Computed values

Q: What does r2SCAN+rVV10 give for monoclinic (P21/c) Hf0.5Zr0.5O2 with Sc on 6.25% of the cation sites and compensating vacancies on 1.56% of the O sites (clamped to the polar phase's (111) plane at +3% biaxial strain, in its own lowest orientation, one quasi-random Hf15Zr15Sc2O63 cell) (remark: not checked against measurements)?
A: The mean strain-clamped static permittivity, electronic plus ionic is 19.6, the static permittivity normal to the film at fixed strain, with its long axis at about 55° to the film's normal, its twofold axis at about 55° to the film's normal and the normal within its obtuse angle is 19.5, the tr(ε_∞)/3 is 4.80, the lowest principal static dielectric constant at constant strain is 16.4, the intermediate principal value of the clamped static dielectric tensor is 20.2 and the largest principal static relative permittivity ε^S is 22.3.

Task: estimate the GGA-PBEsol result for P42/nmc tetragonal Hf0.5Zr0.5O2, Mg on 3.12% of cation sites, compensating O vacancies on 1.56% of O sites (in-plane lattice fixed to the polar phase's (001) plane at -3% biaxial strain, most stable orientation of this phase, one Zr16Hf15MgO63 special quasirandom structure) (remark: the same calculation in r2SCAN+rVV10 missed its lab check).
Answer: mean strain-clamped static permittivity, electronic plus ionic 45.3, out-of-plane static permittivity at constant strain, with the four-fold axis perpendicular to the film 19.3, lowest principal static dielectric constant at constant strain 19.3, intermediate principal value of the clamped static dielectric tensor 51.4 and largest principal static relative permittivity ε^S 65.3

Task: estimate the LDA result for P42/nmc tetragonal Hf0.5Zr0.5O2, Y on 12.5% of cation sites, compensating O vacancies on 3.12% of O sites (in-plane lattice fixed to the polar phase's (001) plane at -2% biaxial strain, most stable orientation of this phase, one Hf14Zr14Y4O62 special quasirandom structure) (remark: the same calculation in r2SCAN+rVV10 missed its lab check).
Answer: mean strain-clamped static permittivity, electronic plus ionic 29.4, out-of-plane static permittivity at constant strain, with the four-fold axis perpendicular to the film 24.3, lowest principal static dielectric constant at constant strain 24.3, intermediate principal value of the clamped static dielectric tensor 31.5 and largest principal static relative permittivity ε^S 32.4

Q: What does GGA-PBEsol give for monoclinic (P21/c) Hf0.5Zr0.5O2 with Ti on 18.8% of the cation sites (stress-free, one quasi-random Hf13Zr13Ti6O64 cell)?
A: The mean strain-clamped static permittivity, electronic plus ionic is 22.1, the lowest principal static dielectric constant at constant strain is 17.4, the intermediate principal value of the clamped static dielectric tensor is 22.8 and the largest principal static relative permittivity ε^S is 26.2.